Computed values

MACE-MPA-0 (machine-learned potential) run on ZrNb2Mo3C6 (P2/m) finished: maximum zone-centre vibrational frequency of the computational cell = 649.3 1/cm
DFT-PBE run on rhombohedral LN (R3c) finished: maximum zone-centre vibrational frequency of the computational cell = 858.6 1/cm